First-principles data

amorphous HfO2 with 6.7 OH per 100 Å² of surface, reaction Hf(NMe2)4 → HfC8H24N4(H)* (in which the surface's O-H bond parts, with what it took from the surface in brackets; Hf(NMe2)4 = tetrakis(dimethylamido)hafnium) at a full inhibitor layer of (3-aminopropyl)triethoxysilane (bound by APTES + H* → SiC7H18NO2* + C2H6O; 1.7 per nm²), less one molecule per cell,, 1.19 nm² cell, gas at 10 Pa by transition-state theory on rev-vdW-DF2//r2SCAN+rVV10 (remark: not checked against measurements; from a constrained structure, not a true saddle; one patch of a glass that a learned potential made; the reference layer relaxed to a lower form; with estimated vibrations) => log10 of the rate constant of the reaction from the adsorbed state in s⁻¹ (250 °C) 9.3
alpha-cristobalite SiO2(101) with 4.9 surface Si-H sites/nm², reaction Ru(PhEt)(Et-chd) → RuC16H22(H)* (in which its Ru-C bond parts, with what it took from the surface in brackets; Ru(PhEt)(Et-chd) = (1-ethyl-1,4-cyclohexadiene)(ethylbenzene)ruthenium), 1.63 nm² cell by optB88-vdW//r2SCAN+rVV10 (remark: r2SCAN+rVV10 missed its lab check on barriers; a lower path may exist) => activation barrier (from the adsorbed state) 1.55 eV, transition-state energy (relative to the separated reactants) 0.64 eV
bare W(110) surface, tetrakis(dimethylamido)hafnium adsorbed on a full inhibitor layer of butyltrihydroxysilane (bound by Si(nBu)(OH)3 → SiC4H11O3* + ½ H2; 5.4 per nm²), 1.48 nm² cell, gas at 10 Pa by transition-state theory on r2SCAN+rVV10 (remark: not checked against measurements; with estimated vibrations) => log10 of the equilibrium fractional coverage by the intact molecule, ignoring reactions (250 °C) -10.5
TiN (100), bare, reaction [C6H6N]* + Ru(chd)(CO)3 → [C6H6N]Ru(chd)(CO)2* + CO (Ru(chd)(CO)3 = tricarbonyl(1,3-cyclohexadiene)ruthenium) at a full inhibitor layer of aniline (bound by aniline → C6H6N* + ½ H2; 4.5 per nm²), 1.78 nm² cell, gas at 10 Pa by transition-state theory on r2SCAN+rVV10 (remark: not checked against measurements; from a constrained structure, not a true saddle; the final products' energy is unknown; with estimated vibrations) => log10 of the net rate per site in s⁻¹, ignoring competing reactions (150 °C) -54.0, log10 of the net rate per site in s⁻¹, ignoring competing reactions (250 °C) -44.2, log10 of the net rate per site in s⁻¹, ignoring competing reactions (350 °C) -37.5
bare Ru(0001) surface, reaction C6H5S* + H2O → PhSH + OH* at a full inhibitor layer of benzenethiol (bound by PhSH → C6H5S* + ½ H2; 1.9 per nm²), 1.57 nm² cell by RPBE//r2SCAN+rVV10 (remark: r2SCAN+rVV10 missed its lab check on layers' densities and losses) => activation barrier (from the adsorbed state) 1.34 eV, transition-state energy (relative to the separated reactants) 1.31 eV, reaction energy (from the separated reactants to the adsorbed products) 1.32 eV, reaction energy (from the separated reactants to the separated products) 1.79 eV, reaction energy (from the separated reactants to the separated products, with the surface annealed) 1.62 eV, desorption energy of the gaseous product 0.47 eV